cubic Ni3Ga4Ge3 (Im-3m) was studied in r2SCAN, where its theoretical energy band gap equals 0.00 eV.

BaIn2SiTeS5 (P31) was studied in HSE06+D3, where its mean atomic volume equals 25.7 Å^3/atom.

Within r2SCAN, trigonal CoPdPt (P-3m1) is found to have a formation energy per atom of -0.04 eV per atom.

Within r2SCAN, triclinic AgGaSi3H2Br3 (P-1) (remark: or more) is found to have a hole effective mass in the heaviest direction of 50 mₑ.

hexagonal Y3Zr3CoSn2 (P-62m) was studied in r2SCAN, where its maximum atomic magnetic moment μ_max equals 1.11 μ_B, its μ0M equals 0.20 T and its absolute value of the spin polarization at EF equals 25 %.

Within r2SCAN, tetragonal CsNbTeO6(111) surface (P4122) is found to have a surface energy per unit area of 1.05 J m-2.

Within r2SCAN, rhombohedral Zr3C2Cl2(0001) surface (R-3m) is found to have a work function of 4.17 eV.

Within r²SCAN+rVV10, tetragonal BeSnP2 (I-42d) is found to have a theoretical smallest direct gap of 1.32 eV.